Within MACE-MPA-0 (machine-learned potential), InAu3Pd (Cmcm, No. 63) is found to have a volume of 18.1 Å3/atom.